Computed values

monoclinic Cs<sub>2</sub>Cu<sub>3</sub>ZrF<sub>12</sub> (P2<sub>1</sub>/m) | r²SCAN | density 4.54 g/cm³